First-principles data

With PBE0-D3(BJ)/SMD//B3LYP-D4, we obtain for the NH<sub>3</sub>-aided breaking of the Si-H bond of Si(OH)<sub>3</sub>-H by H2O under aqueous conditions (microsolvated by 3 extra waters, 1 mol/L etchant, associative route) (remark: this method missed its lab check; the change with temperature is unreliable) a log10 k (Eyring, per bond, k in s⁻¹, 80 °C, 1 M etchant) of 0.9.